Simulation summary

In8P5As2Sb [R3m] | vdW-DF-C09 | heat of formation: -0.1 eV atom⁻¹
sodium lanthanum titanate (NaLaTi2O6) [I-42m] | BLYP | heat of formation: -3.2 eV atom⁻¹
AlYN2 [C2/m] | DFT-PBEsol (remark: doubtful: it includes the strain energy of another functional's geometry) | heat of formation: -1.5 eV atom⁻¹
LiBiOS [P4/nmm] | vdW-DF-cx | heat of formation: -1.3 eV atom⁻¹
AuIn3 [I4/mmm] | MACE-MPA-0 (machine-learned potential) | heat of formation: 0.0 eV atom⁻¹
MgFeCo2 [Fm-3m] | DFT-PBE | heat of formation: 0.1 eV atom⁻¹
In2CuLi [F-43m] | PET-MAD-S 1.6 (machine-learned potential) | heat of formation: 0.0 eV atom⁻¹
NiCuS2 [P-6m2] | DFT (LDA) (remark: doubtful: it includes the strain energy of another functional's geometry) | heat of formation: -0.3 eV atom⁻¹